interstitial B at the (112)[1-10] symmetric tilt grain boundary in C11b WSi2, one solute atom per 0.82 nm² / DFT (r2SCAN) (remark: not checked against measurements) / free-surface segregation energy from an interstitial site in bulk WSi2 (negative if bound) (solute left where the cleavage finds it) -1.96 eV